DFT results

Compound, Space group, System, Theory, Remark, Result
Ag2Se4Te, Pbam, "Sb_Se center (2-fold site), 1 in 16", DFT (LDA), doubtful: it includes the strain energy of another functional's geometry, substitution energy E_sub -0.19 eV
As2Nb, C2/m, "Mn_Nb center, 1 in 16", r2SCAN+rVV10, -, substitution energy E_sub 1.98 eV
AgAl2Au2Mg, P-3m1, -, DFT (LDA), -, calculated Eg 0.00 eV
P2RuSc6, P-62m, "(10-10) face, 6.2 Å film", DFT-HSE06, -, density of states within about 0.2 eV of the Fermi energy 0.753 states/eV per atom
Y4GaN3, P63/mmc, -, r2SCAN+D3(BJ), -, density of states within about 0.4 eV of the Fermi energy 0.238 states/eV per atom
Ba2Na2O2S4U, P-1, "Cl_O center, 1 in 6", DFT-PBEsol, doubtful, maximum spin magnetic moment on a single atom 0.714 μ_B
TaVO5, Pnma, "Bi substituting for V, 1 in 4", DFT-PBEsol, -, calculated maximum gap around the Fermi energy 1.591 eV; calculated gap between the highest occupied and lowest unoccupied levels 1.591 eV
Pb2S2SeSn, P-3m1, "As_Se center, 1 in 4", DFT-PBEsol, doubtful, substitution energy E_sub 1.35 eV
Si2WZr2, P4/mbm, -, PET-OMAD-S (machine-learned potential), -, B0 163 GPa
ordered InSe0.5S0.5, -, two-dimensional structure, WC, -, calculated maximum gap around the Fermi energy 1.641 eV; calculated gap between the highest occupied and lowest unoccupied levels 1.641 eV
H2Hf2Pd, I4/mmm, "v_Hf^0 center, 25-atom cell, from the pure elements", DFT-HSE06, doubtful: it includes the strain energy of another functional's geometry, formation enthalpy 1.41 eV
Cr2O6Te, -, "film, in (001) orientation,, about 9 Å thick, with Se for the outermost O", DFT-HSE06, -, density of states within about 0.2 eV of the Fermi energy 0.155 states/eV per atom; electron spin polarization in an energy window around EF 64.97 %; maximum spin magnetic moment on a single atom 2.602 μ_B